La2ScAlO6 in C2/m by PBEsol → m_e* 0.89 m0
ordered Hf0.5Zr0.5GeO4 in C2/m by vdW-DF2 (remark: doubtful) → m_e* 1.07 m0
AgGaSeS in I212121, (001) in-plane biaxial strain of -3%, no out-of-plane cell relaxation by r2SCAN → m_e* 0.15 m0
SnSSe in P3m1, uniaxially strained by +2.4% along [1-100], zero transverse strain by PBE+D3(BJ) → m_e* 0.34 m0
ordered K0.5Rb0.5YCdAs2 in Cm, +1.5% (001) biaxial strain by PBE → m_e* 0.35 m0
ordered CuIn0.75Al0.25O2 in C2/m, -0.75% (001) biaxial strain by PBEsol → m_e* 0.52 m0
ordered Ba0.5Sr0.5Hf0.5Zr0.5O3 in P2/m, under an applied pressure of 4 GPa by SCAN → m_e* 0.52 m0
β-P4S5, uniaxially strained by +1.5% along [001] by rev-vdW-DF2 (remark: doubtful) → m_e* 0.81 m0
Ga3Al3P5As in P3m1, +1% (0001) biaxial strain by RPBE → m_e* 0.17 m0
wurtzite AlSb, -0.5% (11-20) biaxial strain by GLLB-SC → m_e* 0.17 m0; vs experiment: unstrained AlSb (F-43m): electron mass = 0.3 m_e (optical)
SrZn2P2 in P-3m1, strained +4.5% in shear between [11-20] and [0001] by PBEsol (remark: doubtful) → m_e* 0.32 m0
YAl3O6 in R3 by TPSS → m_e* 0.44 m0
Y3Al2BN6 in P3m1 by PBE → m_e* 0.26 m0
CdZnSnO4 in Pmc21, under an applied pressure of 4 GPa by PW91 → m_e* 0.15 m0
InGaO3 in Cm, uniaxially strained by +3% along [010] by PBE+D3 → m_e* 0.16 m0
ordered Rb0.5Li0.5TaO3 in Pmm2, uniaxially strained by +1% along [100] by PBE → m_e* 0.49 m0